{"formula": "monoclinic Cu2AgSbTe4", "sg": "C2/m", "xc": "HSE06", "DOS near EF (about ±0.4 eV) [states/eV per atom]": 0.331, "largest normal-mode wavenumber at the simulation cell's Brillouin-zone center [1/cm]": 210.6}
{"formula": "trigonal TiCrSe2", "sg": "P-31m", "xc": "LDA", "remark": "doubtful", "DOS near EF (about ±0.4 eV) [states/eV per atom]": 0.858, "spin polarisation of the electronic states near the Fermi level [%]": -0.79, "maximum local spin moment [μB]": 2.735}